Simulation summary

orthorhombic Al6Ti5 (space group Cmmm); MACE-MPA-0 (machine-learned potential); volume per atom: 16.1 Å3/atom